- Ag, (001) surface slab, slab thickness of about 8 Å: PBE electron work function 4.2 eV